MACE-MPA-0 (machine-learned potential) gives TaNb3C3 in R3m, No. 160 an atomic volume of 13 A^3/atom.
PET-OMAD-S (machine-learned potential) gives PbAg2SiS3Se in P1 a G_VRH of 12.39 GPa, a Young's modulus (Voigt–Reuss–Hill average) of 33.48 GPa, a VRH Poisson's ratio of 0.351, a longitudinal sound velocity vl (polycrystalline) of 3.020 km s⁻¹, a transverse sound velocity vt of the polycrystalline aggregate of 1.447 km s⁻¹ and a Debye temperature from elastic constants of 173.0 K.
DFT-PBEsol gives MgCuAgHfTe4 in I-4 an atomic volume of 31 A^3/atom.
hybrid DFT (HSE06) gives ScIn2AuO6 in P-1 a calculated Eg^dir of 3.460 eV.
hybrid DFT (HSE06) predicts that CaRh2GaSi in I4mm, No. 107 (remark: without LO-TO splitting) has a highest optical phonon frequency at Γ of 374 cm⁻¹.
DFT-PBEsol predicts that W2CoIrNi2Si6 in Fmm2, No. 42 has an electronic density of states near the Fermi level (within about 0.4 eV) of 0.609 states/eV per atom, a G_VRH of 65.22 GPa, a Young's modulus (Voigt–Reuss–Hill average) of 175.0 GPa, a highest Γ-point phonon frequency of the simulation cell of 385.5 cm⁻¹, a formation energy referenced to the Pmm2 phases of WCoNiSi3 and WIrNiSi3 of 1.804 meV atom⁻¹ and a VRH Poisson's ratio of 0.341.
r²SCAN+rVV10 predicts that Nb6RhNi in Pm-3 has an atomic volume of 17 A^3/atom.
DFT-PBEsol predicts that Mg2Zr3Cu in P4/mmm, No. 123 has a softest optical mode frequency at q = 0 (negative if unstable) of 75.67 cm⁻¹.
PET-OMat-S (machine-learned potential) gives AgIn2Sn in P4mm, No. 99 a bulk modulus K of 43 GPa.
BEEF-vdW predicts that CuPt-ordered InAlP2 in R3m, No. 160 (at p = 1.5 GPa) has an atomic volume of 23 A^3/atom.
r²SCAN+rVV10 gives AgNi2AlO4 in I-42m, No. 121 (+2.4% (110) biaxial strain) a calculated bandgap of 0.6 eV.
DFT-PBEsol predicts that ZrVP in P-62m, No. 189 has a softest optical mode frequency at q = 0 (negative if unstable) of 155.6 cm⁻¹.
PET-OMat-S (machine-learned potential) predicts that HfNiGe in P6_3mc, No. 186 has an elastic stiffness constant C44 of 99.89 GPa, a VRH Poisson's ratio of 0.250, a longitudinal sound velocity vl (polycrystalline) of 4.818 km s⁻¹, a transverse sound velocity vt of the polycrystalline aggregate of 2.783 km s⁻¹ and a Debye temperature from elastic constants of 367.0 K.
MEAM (force field) predicts that MnCo in Pmma, No. 51 (at p = 4 GPa) has an atomic volume of 11 A^3/atom.
PET-OMAD-S (machine-learned potential) gives PdMgF6 in R-3 (on the lattice of PdZnF6) (remark: without LO-TO splitting) a highest optical phonon frequency at Γ of 588 cm⁻¹.
DFT (LDA) gives CsScTe2 in R-3m, No. 166 (remark: without LO-TO splitting) a highest optical phonon frequency at Γ of 238 cm⁻¹.
hybrid DFT (HSE06) predicts that NaBrF2 in P6_3/mmc, No. 194 (ε_[0001] = -0.5%, uniaxial) has a calculated bandgap of 3.2 eV.
DFT-PBEsol predicts that MgAg6Al in P4/mmm, No. 123 has a softest optical mode frequency at q = 0 (negative if unstable) of 59.13 cm⁻¹, a phonon contribution to the basal-plane electrical resistivity at 300 K of 5.924 micro-ohm cm, an e-ph resistivity at 300 K (I ∥ c) of 4.830 micro-ohm cm, an electron-phonon coupling strength λ of 0.267 and an electron mean free path at 300 K of 19.01 nm.
r²SCAN+rVV10 predicts that BaMg2AuZn in I4mm, No. 107 has an atomic volume of 25 A^3/atom.
SevenNet-l3i5 (machine-learned potential) gives CdSbP in I2_12_12_1, No. 24 a softest optical mode frequency at q = 0 (negative if unstable) of 42.65 cm⁻¹.
MACE-MPA-0 (machine-learned potential) predicts that YbLuCo4 in I-4m2, No. 119 has a formation energy referenced to the Fd-3m phases of YbCo2 and LuCo2 of -27.69 meV atom⁻¹.
LC-ωPBE predicts that Cd2Hg2ZnSe5 in Cm (-1.5% biaxial strain in the (001) plane) has a calculated Eg^dir of 5.347 eV, a strain energy per atom of 2.872 meV atom⁻¹ and an average of the two in-plane principal stresses (tension taken as positive) of -1.146 GPa.
MACE-MPA-0 (machine-learned potential) predicts that Ti3TaIn2 in P4/mmm, No. 123 (at p = 10 GPa) (remark: without LO-TO splitting) has a highest optical phonon frequency at Γ of 259 cm⁻¹.
OFR2 predicts that Rh3Ru in Pm-3m, No. 221 has an electronic density of states near the Fermi level (within about 0.2 eV) of 1.188 states/eV per atom and a ⟨vF⟩ of 5.216 10⁵ m/s.